DFT results

| crystal | space group | case | expt. | method | work function Φ [eV] |
|---|---|---|---|---|---|
| orthorhombic LaPt(010) surface | Cmcm, No. 63 | - | - | r2SCAN | 2.49 |
| tetragonal ZrGa3(101) surface | I4/mmm, No. 139 | - | - | r2SCAN | 4.46 |
| monoclinic ScHf10N12(201) surface | C2/m, No. 12 | - | - | r2SCAN | 2.99 |
| C11b HfPd2(112) surface | - | - | - | r2SCAN | 3.99 |
| BaY2In3 | P4/mmm | (110) surface | - | PBE | 3.20 |
| tetragonal SrPt2Sb2(101) surface | P4/nmm, No. 129 | - | - | r2SCAN | 3.16 |
| PrNiH3 | Cmcm | (001) surface | - | r2SCAN | 3.10 |
| triclinic nickel diselenide (NiSe2) | P-1, No. 2 | (1-10) slab, no spin | - | r2SCAN+rVV10 | 5.23 |
| orthorhombic LaNiH4(010) surface | Cmcm, No. 63 | no spin | - | r2SCAN | 2.97 |
| hexagonal close-packed aluminium(20-21) surface | - | - | Al (α-Al, fcc, Fm-3m): work function = 4.28 eV | r2SCAN | 4.18 |
| hexagonal YBeGe(10-12) surface | P6_3/mmc, No. 194 | - | - | r2SCAN+rVV10 | 3.83 |
| orthorhombic AcPd(010) surface | Cmcm, No. 63 | - | - | r2SCAN+rVV10 | 2.50 |